Computed values

With r²SCAN, we obtain for an O atom (neighbours Zn at 1.83 Å (which has 3 O), Zn at 1.86 Å (4 O), Zn at 1.91 Å (4 O); 2.89 Å from the defect) at an O vacancy (charge +2; the missing O was bonded to 1 In, 1 Ga and 1 Zn; nearest metals Zn at 2.2 Å, Ga at 3.0 Å, Zn at 3.4 Å, In at 3.4 Å and Zn at 3.4 Å) in low-density amorphous InGaZnO4 (5.24 g/cm³) (remark: not checked against measurements; a learned potential made the glass; the structure isn't a minimum in HSE06; includes a lasting rearrangement of the glass; without the cell's charged background, about 0.2 eV higher per unit of positive charge; with the core hole its sign may differ) an initial-state O 1s binding-energy shift (relative to its element's mean in the defect-free film) of -0.83 eV and an initial-state O 1s binding-energy shift (relative to the same atom without the defect) of -0.93 eV.